{"formula": "MoF6/N2H4 thermal ALD process for Mo on Mo(321)", "case": "doses: 10 Pa for 2 s then 100 Pa for 10 s, with 5 s purges", "xc": "a mean-field microkinetic model on optB88-vdW//rev-vdW-DF2 (worse than guessing on published processes)", "remark": "this model missed its lab check; every site acts as a step edge in the model; saturation is unsure, as dense layers rebuild the surface; no growth of Mo, with solid MoF3 favoured; that may be false, as this functional puts deposition too far uphill", "net Mo growth per cycle at 200 °C [atoms/nm²]": 0.00, "net Mo growth per cycle at 300 °C [atoms/nm²]": 0.00}
{"formula": "thermally activated (plasma-free) ALD of MoSi2 on tetragonal MoSi2(112) with Si termination, half-cycles in the order MoBr4, SiH3N(CH3)2", "case": "doses: 10 Pa for 2 s then 100 Pa for 10 s, with 5 s purges", "xc": "a mean-field microkinetic model on RPBE//rev-vdW-DF2 (worse than guessing on published processes)", "remark": "this model missed its lab check; growth from the precursor alone may be false; some by-products' volatility is assumed; saturation is unsure, as dense layers rebuild the surface; no growth of MoSi2; that may be false, as this functional puts deposition too far uphill", "net Mo growth per cycle at 200 °C [atoms/nm²]": 0.00, "net Si growth per cycle at 200 °C [atoms/nm²]": 0.00, "net Mo growth per cycle at 300 °C [atoms/nm²]": 0.0075, "net Si growth per cycle at 300 °C [atoms/nm²]": 0.00, "net Mo growth per cycle at 400 °C [atoms/nm²]": -0.10, "net Si growth per cycle at 400 °C [atoms/nm²]": -0.20}